Simulation summary

We ran HSE06 on r²SCAN geometries on cleavage through a sheet of Ge on Al sites in the (10-10) plane of AlN (space group P63mc) (wurtzite structure, 1.62 Ge per nm² or 1 per 4 primitive cells of the plane, neutral cell, cut between atomic planes 1.79 Å apart, with Al and N outermost on both sides) (remark: not checked against measurements; may depend on the slab's thickness) and found that its E_seg per Ge atom (bulk → relaxed cleavage surface, negative values weaken cohesion) is -2.91 eV, its relative change in relaxed work of separation with respect to the pure crystal is -16.2 % and its ideal work of separation to form two relaxed surfaces is 3.92 J m⁻².